F/Si(111) at +2% strain by DFT (PBEsol) => grafting energy (ΔE_graft) -0.806 eV per site
GaSb, doped with 10^20.7 cm⁻³ Be, grown at 700 °C with anion share 0.95 by HSE (33% exact exchange) defect energies in mass action => log10 of the free hole concentration p in cm⁻³ 20.49, log10 concentration at the solubility limit (at./cm³) 20.18, supersaturation of the dopant 0.254 eV
tetragonal Al2 Cs1 Pd4 Te2(001) slab (I4/mmm) by r2SCAN+rVV10 => work function φ 1.67 eV
tetragonal indium orthoarsenate (I4_1/a) by r2SCAN+rVV10 => net magnetization 0.00 Bohr magnetons per atom
rhombohedral Ca2 Mg1 O6 Te1 (R-3) by r2SCAN meta-GGA => mean atomic volume 11.7 A^3/atom
delafossite CuCoO2, start: r²SCAN by G₀W₀@r2SCAN => G0W0-corrected r2SCAN minimum direct band gap 1.91 eV, offset of the smallest direct gap above the band gap in G0W0 starting from r2SCAN 0.65 eV
monoclinic K2 Se6 Zr3 (C2/m) by DFT (PBE) => theoretical density 4.48 g/cm³, energy above the convex hull of competing phases -36 meV/atom, cohesive energy per atom 4.69 eV per atom, total density of states (TDOS) at EF 0.41 per eV per atom
HS–Si(O)–O–Si–CH3 surface dimer at +1% strain by r2SCAN ΔSCF with a full core hole => core-level shift (CLS) of O 1s -0.67 eV, Si 2p binding energy shift of the left atom 1.99 eV, Si 2p binding energy shift of the right atom 1.07 eV
monoclinic Bi1 Br1 Cd1 O2 (P2_1/m) by r2SCAN+rVV10 => heat of formation -1.31 eV per atom
tetragonal As2 Ca1 Sn1 (I4/mcm) by r2SCAN+rVV10 => minimum anti-site pair energy 1.77 eV
L21 Ni2ZnGe(110) slab, spin polarisation off by DFT (PBE) => surface energy σ 0.96 J m⁻²
Cu3PaS4 (P-43m) by HSE06 hybrid DFT => calculated smallest direct gap 1.52 eV
GaAs (dopant: Si, doping level: 1×10¹³/cm³, strain: −0.31%) by effective-mass theory with HSE06 parameters and dopant level, in ionisation statistics => dopant freeze-out temperature 33.9 K
ZrNiH (Cmcm), (150) surface, no spin by r2SCAN+rVV10 => work function φ 3.99 eV
cubic La3 Y1(110) slab (Pm-3m) by DFT (PBE) => work function φ 3.01 eV
rhombohedral La1 N2 Nb1 (R-3m) by r2SCAN meta-GGA => mean atomic volume 13.5 A^3/atom
cubic Cs1 O3 Pa1 (Pm-3m) by r2SCAN+rVV10 => heat of formation -3.36 eV per atom
trigonal N2 Se1 Th2 (P-3m1) by r2SCAN meta-GGA => mean atomic volume 20.3 A^3/atom
tetragonal I1 Sb1 Zn2 (I-42d) by r2SCAN+D4 => net magnetization 0.00 Bohr magnetons per atom
triclinic F10 H1 P1 Pb2 (P-1) by r2SCAN+rVV10 => theoretical density 5.91 g/cm³, energy above the convex hull of competing phases -10 meV/atom, cohesive energy per atom 4.13 eV per atom
Heusler Cu2ZrAl by r2SCAN meta-GGA => mean atomic volume 14.9 A^3/atom
MoNi2P3 (P-6m2) by r2SCAN meta-GGA => theoretical density 6.50 g/cm³, cohesive energy per atom 4.73 eV per atom, total density of states (TDOS) at EF 0.348 per eV per atom
MoS2 containing 10^19 Nb atoms/cm³, grown at 475 °C and anion richness 0.1 (0 = anion-poor, 1 = anion-rich) by HSE06 defect energies with mass action (remark: in holes, at the solubility limit) => log₁₀ of the upper limit on doping in cm⁻³ 18.15
tetragonal Cu1 La1 Sb2 (P4/nmm) by r2SCAN meta-GGA => theoretical density 7.35 g/cm³, cohesive energy per atom 4.05 eV per atom, total density of states (TDOS) at EF 0.31 per eV per atom
trigonal Cl14 Ge2 Mg1 Pb1(0001) slab (P-31c) by band alignment in G0W0 (on r2SCAN's bands) => E_vac − E_VBM at the G0W0 level 10.02 eV, electron affinity from one-shot GW 5.88 eV
tetragonal Cd1 Dy5 Pd2 (I4/mcm) by r2SCAN meta-GGA (remark: 4f levels left out) => calculated bandgap 0.00 eV
WC/HfO2 (3 nm)/SiO2 (0.5 nm) with 2 Y in the cap plane and 2 Ta in the contact plane by LDA => gate-source threshold voltage 0.667 V, log10 gate leakage -10.9 A/cm², 2D carrier density in the channel 0.559 10¹²/cm², effective work function of the gate electrode (Φm,eff) 4.88 eV, work of separation W_sep 5.87 J m⁻²
cubic Ba2 Bi1 Ni1 O6 (Fm-3m) by r2SCAN meta-GGA => theoretical density 7.78 g/cm³, energy above the convex hull of competing phases 102 meV/atom, cohesive energy per atom 4.68 eV per atom, total density of states (TDOS) at EF 0.12 per eV per atom
LiBaPt (P63/mmc) by DFT (PBE) => net magnetization 0.00 Bohr magnetons per atom
tetragonal Bi2 I1 O4 Y1 (P4/mmm) by HSE06+D3 => net magnetization 0.00 Bohr magnetons per atom
homoepitaxial growth of Pd on Pd(100) at 325 K with a flux of 0.02 ML s⁻¹ by PBE barriers and bonds in kinetic Monte Carlo => log₁₀ of the island number density in cm⁻² 13.12, uncoated seed fraction at a nominal thickness of 1 ML 15.2 %
monoclinic Hf1 O8 Te2 Zr1 (P2_1) by r2SCAN+D4 => net magnetization 0.00 Bohr magnetons per atom